Within DFT-r2SCAN, beta-Sn [I41/amd] (-1% biaxial strain in the (110) plane) is found to have an εzz (z normal to the (110) plane) of 0.714 %.

ZrNiCu [I4mm] was studied in DFT-r2SCAN, where its lowest ω_opt(Γ) (< 0 if imaginary) equals 156.2 cm⁻¹.

trigonal Al2Hg2MgBa [P-3m1] was studied in DFT-r2SCAN, where its lowest ω_opt(Γ) (< 0 if imaginary) equals 35.19 cm⁻¹.

cubic PtTa3 [Pm-3n] was studied in DFT (LDA), where its mean atomic volume equals 17 Å³ per atom.

Within PET-MAD-S 1.6 (machine-learned potential), hexagonal AuBaAs [P-6m2] is found to have a mean atomic volume of 28 Å³ per atom.

Within HSE03, tetragonal Hf3Si2 [P4/mbm] (under biaxial strain of -3% in the (110) plane, other dimensions fixed) is found to have a calculated energy band gap of 0.0 eV.

rhombohedral CrRbS2 [R3m] was studied in DFT-r2SCAN, where its frequency of the highest optical mode at Γ in the computed cell equals 332.1 cm⁻¹ and its maximum site-projected spin moment equals 2.982 μB.

rhombohedral ZnMg3Se4 [R-3m] was studied in PET-OMAD-S (machine-learned potential), where its mean atomic volume equals 20 Å³ per atom.